DFT results

* ferroelectric LiTaO₃, Au-for-Ta substitution (Au_Ta): r2SCAN minimum Au–O interatomic distance in charge state -4 2.01 Å, off-center displacement of Au (charge state -4) 1.00 Å
* polar orthorhombic HfO₂ (space group No. 29), defect pair of a Si-for-Hf substitution and a vacant O site (Si_Hf–Va_O), charge +2, at a 3-fold site of O, C1 symmetry, local vibrational mode: the highest of 2, mainly a stretch of O-Si: r2SCAN (remark: the structure may be metastable in r2SCAN) fractional contribution to the kinetic energy of the mode from one oxygen atom located 1.67 Å from the defect silicon 0.50, proportion of the vibrational mode's kinetic energy localised on the silicon of the defect 0.27, fractional contribution to the kinetic energy of the mode from one oxygen atom located 1.70 Å from the defect silicon 0.03
* Ni(tmeda) adsorbed on Ni/Si-terminated NiSi(010) (axes b < a < c), tmeda: tetramethylethylenediamine: r2SCAN+rVV10//rev-vdW-DF2 (remark: the same calculation in rev-vdW-DF2 missed its lab check) formation energy referenced to solid Ni and gas-phase CH₄, NH₃ and H₂ 3.84 eV
* bixbyite In₂O₃ (space group No. 206), N-for-O substitution (N_O), net spin 0 μB at charge +1 and 1 μB at charge 0: HSE06 (remark: one charge is never the lowest (negative U); a lower electronic state was found; one vibration describes it poorly; from an extrapolated curve; such values missed their lab check) HR factor, q = 0, starting at the q = +1 geometry 100
* amorphous Ga-Zn oxide (Ga:Zn = 1:5), Zn atom (bonded to 4 O; 3.16 Å from the defect) at an O vacancy holding one H (charge -1; as H on metal; the missing O was bonded to 5 Zn; nearest metals Zn at 2.0 Å, Zn at 2.0 Å, Zn at 2.2 Å, Zn at 2.4 Å and Zn at 2.5 Å): LAK on r2SCAN geometries (remark: such values missed their lab check; a learned potential made the glass; it may ionize in a larger cell; metals trap two of the electrons, and in HSE06 such forms are almost never as stable as charge +1) zinc-67 quadrupolar coupling C_Q -12.2 MHz
* Ru(0001), with a quarter layer of O in hcp hollows (2×2), gain peak (mostly the umbrella of CH3 bonded to Ru) in the infrared difference spectrum (after less before, reacting groups only, field normal to the surface, 20 cm-1 line width) of the step InMe3 → InMe2* + Me*, 1.0 nm² cell: r2SCAN+rVV10 (remark: such values missed their lab check in r2SCAN+rVV10; the product may have lower forms) vibrational frequency in the harmonic approximation 1086 cm-1
* Sc,H-codoped monoclinic ZrO₂ (P21/c) with Sc on 3.12% of cation sites and H on 1.56% of anion sites, stress-free, one quasi-random Zr31ScO63H cell: LDA (remark: not checked against measurements) total energy relative to the ferroelectric orthorhombic phase (Pca21) -41.3 meV per formula unit
* one F atom on unsupported pristine monolayer WSe₂ in the 1H phase, at the transition state for passing through: r2SCAN+rVV10 calculated band gap at Γ for a periodic sheet of 81 atoms 0.38 eV
* the reaction Si2H6* → 2 SiH3* on Ru/Si-terminated CsCl-type RuSi(110) precovered with 3.1 PF3 per nm², 0.97 nm² cell: RPBE//rev-vdW-DF2 (remark: not checked against measurements; an adsorbate has partly split; it may split as it lands) reaction energy at infinite separation of the adsorbed species -0.55 eV
* hexagonal La₂O₃ (space group No. 164), Ge-for-La substitution (Ge_La), net spin 0 μB at charge +1 and 1 μB at charge 0: DD-r2SCAN (remark: one charge is never the lowest (negative U); the host also self-traps holes; such barriers missed their lab check, and real ones can be far lower) classical thermal barrier for hole capture from the 1D configuration-coordinate model, starting charge state 0 1.07 eV
* GaAs, defect pair of antisite Ga on the As sublattice and antisite Ga on the As sublattice (Ga_As–Ga_As), charge +1, spin 1/2, about Cs symmetry, nucleus: Ga with 4 Ga at 2.56 to 2.91 Å, part of the defect and with the most spin: DD-PBE0 on HSE06 geometries (remark: the ground state is unsure) spin density integrated over the atom's Voronoi cell 0.215 electrons
* amorphous oxide with a metal composition of In:Ga:Zn = 1:1:4, O atom (bonded to 1 In, 1 Ga and 2 Zn; 3.25 Å from the defect) at an O vacancy holding one H (charge +1; as H on metal; the missing O was bonded to 1 In and 3 Zn; nearest metals Zn at 1.8 Å, Zn at 1.8 Å, Zn at 2.0 Å, In at 2.4 Å and Ga at 3.6 Å): r2SCAN (remark: such values missed their lab check; a learned potential made the glass) C_Q(¹⁷O) 2.75 MHz, quadrupole asymmetry parameter η 0.52
* SiGe (F-43m) with a substitutional oxygen concentration of 1.5×10²¹ cm⁻³ (6.25% of the germanium sublattice), ordered alloy, periodic array of neutral dopants, at the undoped r2SCAN lattice, site symmetry mm2, no spin-orbit coupling: TASK on r2SCAN geometries (remark: not checked against measurements; the host is distorted throughout the cell; its carriers are neither clearly free nor bound) ΔEC on doping (host-core aligned) -0.076 eV, Bloch character retained by the conduction band edge 82 %, O-projected weight of the conduction-band edge 3.2 %
* amorphous indium zinc oxide with an atomic In:Zn ratio of 1:3, O atom (bonded to 4 Zn; 3.19 Å from the defect) at an O vacancy (charge 0; the missing O was bonded to 1 In and 3 Zn; nearest metals In at 1.7 Å, Zn at 1.8 Å, Zn at 2.1 Å, Zn at 2.5 Å and In at 3.3 Å): LAK on r2SCAN geometries (remark: such values missed their lab check; a learned potential made the glass; it may ionize in a larger cell) C_Q(¹⁷O) -1.74 MHz
* Si₂N₂O (space group No. 36), Fe-for-Si substitution (Fe_Si), net spin 3 μB at charge +1 and 4 μB at charge 0: HSE06 (remark: the spin is unsure) configuration coordinate displacement ΔQ for the +1/0 transition 1.13 amu^½ Å, maximum atomic displacement between charge states +1 and 0 0.11 Å
* OH-saturated 4H-SiC(0001), each outermost Si carrying one OH, ordered monolayer of the silanetriol C12H12O3Si (O-H* + R-Si(OH)3 → O-Si(OH)2R* + H2O, R = biphenyl-4-yl): rev-vdW-DF2 (remark: not checked against measurements; on the hexagonally stacked one of this polytype's two terraces; the silanes aren't cross-linked; a small difference, which magnifies errors; at one density or more, a packing that reacted further is lower, so the layer may not last) reaction energy ΔEr per molecule inserted into the monolayer (from 4.07 to 4.88 molecules/nm², negative if downhill) 4.7 eV